Computed values

1. H/Si(100)-(2×1) (1 ML, one H per dimer atom), S atom (in ClOS; bonded to O and Cl) of reacted SOCl2 (split into ClOS (on Si) and Cl (on Si)), areal coverage of 0.85 per square nanometer: r2SCAN ΔSCF on r2SCAN+rVV10 geometries (remark: not checked against measurements; other products may be lower) initial-state part of the S 2p3/2 shift (relative to S bonded to O and 2 Cl in gaseous SOCl2) -2.91 eV
2. unpassivated germanium (100) in the p(2×2) tilted-dimer structure, S atom (bonded to H and C, and to Ge of the surface) of intact adsorbed EtSH, areal coverage of 0.78 per square nanometer: r2SCAN ΔSCF on r2SCAN+rVV10 geometries (remark: not checked against measurements) initial-state part of the S 2p3/2 shift (relative to S bonded to H and C in gaseous EtSH) 2.50 eV